Computed values

Al2Ga2TeSeS2 in Cm, #8 / HSE06+D3(BJ) / optical transition energy (median) 5.861 eV
ScTeI, phosphorus atom occupying a tellurium lattice site (P(Te)) in a sheet, site fraction 1/12 / r²SCAN+rVV10 (remark: doubtful) / work function 5.82 eV
K4Cu2SbBi in Amm2, #38 / N12 / ΔHf -0.14 eV per atom
(0001)-oriented NiGeO3 surface in R-3, #148, 13.6 Å thick / r²SCAN+rVV10 / magnetization M 0.40 μB/atom
HfZrTi2O8 in P2, #3 / DFT (PBEsol) / harmonic mean of the directional hole effective masses 1.485 mₑ
zincblende cadmium sulfide, tellurium atom occupying a cadmium lattice site (Te(Cd)), site fraction 1/16 / PBEsol+D3 (remark: doubtful: it includes the strain energy of another functional's geometry) / substitution energy 2.91 eV
(010)-oriented CdZn4S2Te3 surface in Cm, #8, 6.2 Å thick / WC / conduction band minimum below the vacuum level 3.43 eV
VRu, slab model of the (110) surface, thickness ≈ 8 Å, Mn substituted for the outermost Ru / PBEsol+DMFT / largest lasting magnetic moment of any d shell in the paramagnetic regime 0.534 Bohr magnetons / maximum equal-time d-shell moment 2.171 Bohr magnetons / effective mass enhancement 1.466
LiCN in Pnma / DFT (PBEsol) / calculated minimum vertical band gap 5.606 eV
Cs2IBr3F2 in I4mm, #107 / r²SCAN+rVV10 / me* 0.45 mₑ
HfTi3CrN4 in Cm / HSE06 hybrid DFT (remark: doubtful: it includes the strain energy of another functional's geometry) / mixing enthalpy with respect to I4/m Ti4CrN4 and I4/m Hf4CrN4 22.07 meV atom⁻¹
Ca5Ir3O12 in P-62m, Bi substituting for Ir, 1 in 6 / r²SCAN+SOC / average DOS within approximately ±0.4 eV of the Fermi level 0.361 states/eV per atom